HSE06 hybrid DFT predicts that a S-for-O substitution in zircon (ZrSiO₄) (remark: this charge state isn't settled) has a S–Zr nearest-neighbour bond length for charge -2 of 2.37 Å and a sulfur displacement from the lattice site in the -2 charge state of 0.25 Å.